Computed values

According to r2SCAN+rVV10, BaBiS2F (space group P4/nmm) has an electron effective mass m* of 0.22 mₑ. At the r2SCAN+rVV10 level, tetragonal Br5Hg6Se4Tl (space group I4/m) shows an electron effective mass m* of 0.39 mₑ. According to r²SCAN, tetragonal ordered Cs0.5Rb0.5N3 (space group I422) has an electron effective mass m* of 1.20 mₑ. According to r2SCAN+rVV10, monoclinic AgCsS3Zr (space group P21/m) has an electron effective mass m* of 0.97 mₑ. According to r2SCAN+U+rVV10, CoSbO2Br (space group P21/m) has an electron effective mass m* of 7.30 mₑ. According to r²SCAN, trigonal ordered Ga0.5Al0.5N (space group P3m1) has an electron effective mass m* of 0.25 mₑ. At the r2SCAN+rVV10 level, trigonal F6H8N2Sn (space group P-3m1) shows an electron effective mass m* of 0.64 mₑ. According to r2SCAN+U, orthorhombic O12P4V (space group Pbcn) has an electron effective mass m* of 16.00 mₑ. According to r2SCAN+rVV10, TlPbBr3 (space group R3c) has an electron effective mass m* of 1.00 mₑ. According to r2SCAN+rVV10, monoclinic In2S5 (space group Cc) has an electron effective mass m* of 0.35 mₑ. At the r2SCAN+U level, monoclinic F5K2Mo (space group C2/c) shows an electron effective mass m* of 1.00 mₑ. According to r2SCAN+U, monoclinic Cr2F6In (space group C2) has an electron effective mass m* of 5.90 mₑ. According to r2SCAN+rVV10, trigonal Cl2Er2Ge (space group P-3m1) has an electron effective mass m* of 0.29 mₑ. At the r²SCAN level, monoclinic cobalt(II,III) sulfide (space group C2/m) shows an electron effective mass m* of 1.40 mₑ. At the r2SCAN+rVV10 level, AgNpSbS4 (space group Imma) shows an electron effective mass m* of 12.00 mₑ. At the r2SCAN+U+rVV10 level, high-temperature monoclinic chromic iodide shows an electron effective mass m* of 2.10 mₑ. At the r2SCAN+rVV10 level, triclinic CuC6H8O4·2H2O (space group P-1) shows an electron effective mass m* of 7.70 mₑ. According to r2SCAN+rVV10, tetragonal Cl5CsPb2 has an electron effective mass m* of 0.76 mₑ. At the r2SCAN+rVV10 level, triclinic CsSSe2V (space group P-1) shows an electron effective mass m* of 5.60 mₑ. At the r2SCAN+rVV10 level, Rb3SrCd2Cl9 (space group P-3m1) shows an electron effective mass m* of 0.40 mₑ. According to r2SCAN+rVV10, monoclinic PmS6Tl3Y2 (space group C2/m) has an electron effective mass m* of 1.00 mₑ. According to r2SCAN+rVV10, monoclinic Cl8Rb2Sn3 (space group C2/m) has an electron effective mass m* of 0.88 mₑ. At the r²SCAN level, Rb2KRuF6 (space group C2/m) shows an electron effective mass m* of 20.00 mₑ. According to r2SCAN+rVV10, hexagonal AsBiK2Rb4 (space group P-6m2) has an electron effective mass m* of 0.14 mₑ.